{"formula": "surface step CH2C(CH2)CH2O* + O* → CH2C(CH)CH2O* + OH* on the (10-15) face of ruthenium", "xc": "harmonic transition-state theory on RPBE//rev-vdW-DF2", "common logarithm of the rate constant of the forward reaction in s⁻¹ per site, at 200 °C and unit coverages": -7.4, "common logarithm of the rate constant of the forward reaction in s⁻¹ per site, at 300 °C and unit coverages": -3.9, "common logarithm of the rate constant of the forward reaction in s⁻¹ per site, at 400 °C and unit coverages": -1.3, "log10 of the reverse rate constant in s⁻¹ at 300 °C, per site at unit coverages": 1.1}
{"formula": "reaction NbH3(Cp)* → NbH3* + (Cp)* on Si-terminated NbSi2(10-12)", "xc": "harmonic transition-state theory on optB88-vdW//rev-vdW-DF2", "remark": "the same calculation in rev-vdW-DF2 missed its lab check on barriers; the surface itself rearranges; only an estimate, as no saddle converged", "200 °C forward rate constant, log10(k/s⁻¹)": -17.2, "300 °C forward rate constant, log10(k/s⁻¹)": -11.8, "400 °C forward rate constant, log10(k/s⁻¹)": -8.0, "log10 of the reverse rate constant in s⁻¹ at 300 °C, per site at unit coverages": 1.7}